According to r2SCAN+rVV10, orthorhombic C4GeSi3 in Pmm2 (-3% equibiaxial strain in (001), other strain components zero) has a density of states within about 0.2 eV of the Fermi energy of 0.184 states/eV per atom, an E(ε) − E(0) of 25.35 meV/atom and a mean in-plane normal stress in the tension-positive convention of -12.65 GPa.
According to LAK, hexagonal FePtSb in P-62m has a density of states within about 0.2 eV of the Fermi energy of 0.527 states/eV per atom, a degree of spin polarisation around E_F of -35.64 % and a maximum local spin moment of 3.058 Bohr magnetons.
According to PBEsol, cubic LaO3Ti in Pm-3m has a density of states within about 0.2 eV of the Fermi energy of 0.392 states/eV per atom.
According to WC, tetragonal PbSTeZn in P4/mmm (P = 1 GPa) has a density of states within about 0.2 eV of the Fermi energy of 0.360 states/eV per atom and a mean Fermi velocity ⟨v_F⟩ of 5.460 10⁵ m/s.
At the PBE level, In2AlAsSb2 in P3m1 (-0.8% biaxial strain in the (0001) plane) (remark: doubtful) shows a density of states within about 0.2 eV of the Fermi energy of 0.051 states/eV per atom.
According to PBE, hexagonal CrHfN2 in P-6m2 (constrained to the HfMoN2 lattice) (remark: doubtful) has a density of states within about 0.2 eV of the Fermi energy of 0.447 states/eV per atom and a mean Fermi velocity ⟨v_F⟩ of 1.417 10⁵ m/s.
According to SCAN, a 2D form of NbSe2 (under an in-plane biaxial strain of +1.2%) has a density of states within about 0.2 eV of the Fermi energy of 0.910 states/eV per atom, an E(ε) − E(0) of 3.754 meV/atom and an average in-plane stress (tensile positive) of 1.522 N/m.
According to LAK, tetragonal Ag2CoMnO4 in I-4m2 has a density of states within about 0.2 eV of the Fermi energy of 0.431 states/eV per atom, a degree of spin polarisation around E_F of -45.47 % and a maximum local spin moment of 3.864 Bohr magnetons.